First-principles data

crystal & symmetry & system & theory & remark & result \\
\hline
CaMoO$_3$ (calcium molybdenum oxide) & Pnma & - & HSE06 & - & computed direct band gap 1.28 eV \\
(100) intermetallic Li$_2$Ag$_4$In$_3$ surface & C2/m & - & the study of adsorption in BEEF-vdW (on RPBE's structures) & - & Bayesian error estimate σ for the adsorption energy of hydrogen (BEEF-vdW) 0.13 eV; Bayesian error estimate σ for the adsorption energy of chlorine (BEEF-vdW) 0.19 eV; BEEF-vdW ensemble standard deviation of E$_{ads}$(H) − E$_{ads}$(Cl) 0.13 eV \\
intermetallic Hf$_4$MoIr$_3$ & I4/mmm & - & r²SCAN & 62% if the elements aren't told apart & area fraction of the dominant facet family in the Wulff shape 34 % \\
Mg$_7$Mn(O$_2$)$_8$ & R$\bar{3}$ & - & r²SCAN & - & D$_{calc}$ 3.47 g cm⁻³; energy above the lowest-energy combination of other phases 250 meV atom⁻¹; atomization energy per atom 4.30 eV per atom \\
AuSiP & R3m & - & r²SCAN+rVV10 & - & B$_0$ 91 GPa \\
BaSr$_3$Ti$_4$O$_{12}$ (barium strontium titanium oxide) & I4mm & Al$_{i}$ defect & the study of a defect (r²SCAN, against HSE06's band edges) & - & defect formation energy (DFE) with E$_F$ at the center of the band gap, under defect-favoring growth conditions -0.95 eV; ΔE$_f$ of the interstitial (E$_F$ at mid-gap, μ of the pure element) -1.58 eV \\
intermetallic PrMg$_4$Pd$_2$ & P4$_2$/mnm & - & r²SCAN & - & volume 21 Å³/atom \\
Nb$_4$CuSi (niobium copper silicide) & P4/mcc & - & r²SCAN & - & volume 16 Å³/atom \\
(110) Ag$_2$In$_2$GeSe$_6$ surface & Cc & - & r²SCAN+rVV10 & - & surface energy per unit area 0.4 J/m^2 \\
Hf$_4$GaAlC$_2$ (hafnium gallium aluminum carbide) & P$\bar{6}$m2 & - & r²SCAN & - & volume 16 Å³/atom \\
BaReN$_3$ (barium rhenium nitride) & C2/c & - & HSE06 & - & computed band gap E$_g$ 2.8 eV \\
pyrochlore La2Hf2O7 & Fd-3m & ion: O, by: vacancy, directions: 3 & a learned potential (on structures that it relaxed and DFT didn't) & - & O vacancy migration barrier for 3D diffusion (machine-learning potential) 0.88 eV \\